According to r²SCAN, FePt₂ (C2/m, No. 12) has an intraband plasma frequency of 5.77 eV, a Fermi velocity vF (rms) of 5.15 ×10⁵ m/s, a figure of merit ρ0λ of 9.18 ×10⁻¹⁶ Ω m², a plasma frequency along the direction where it is lowest of 4.85 eV, a largest principal value of ωp of 7.09 eV and a best-axis ρλ of 5.78 ×10⁻¹⁶ Ω m². According to r²SCAN+rVV10, PdZrTe₂ (P2₁/c, No. 14) has an intraband plasma frequency of 0.59 eV, a Fermi velocity vF (rms) of 1.79 ×10⁵ m/s, a figure of merit ρ0λ of 270 ×10⁻¹⁶ Ω m², a plasma frequency along the direction where it is lowest of 0.57 eV, a largest principal value of ωp of 0.62 eV and a best-axis ρλ of 247 ×10⁻¹⁶ Ω m².